First-principles data

| formula | symmetry | method | remark | maximum zone-center phonon frequency (no LO-TO splitting) [cm^-1] | experiment |
|---|---|---|---|---|---|
| rhombohedral CoPdF₆ | R3̄, No. 148 | r2SCAN+U | without LO-TO splitting | 571 | - |
| rhombohedral KPrS₂ | R3̄m, No. 166 | r2SCAN+rVV10 | without LO-TO splitting | 259 | - |
| monoclinic Sr₅FeTi₄O₁₅ | C2/m, No. 12 | r2SCAN+U | has imaginary modes; without LO-TO splitting | 823 | - |
| monoclinic K₃Ca₂UTe₆ | C2/m, No. 12 | r2SCAN+rVV10 | without LO-TO splitting | 182 | - |
| orthorhombic BaLaAuS₃ | Cmcm, No. 63 | r2SCAN+rVV10 | without LO-TO splitting | 279 | - |
| modified-fluorite RuO₂ | - | r2SCAN meta-GGA | without LO-TO splitting | 620 | RuO2 (rutile, P42/mnm): highest zone-centre phonon 716 cm⁻¹ (single crystal, B2g, highest of Raman-active modes only, Raman scattering) |
| hexagonal Li3P | P63/mmc | r2SCAN meta-GGA | without LO-TO splitting | 493 | - |
| α-hexacelsian (BaAl₂Si₂O₈) | - | r2SCAN meta-GGA | without LO-TO splitting | 1177 | - |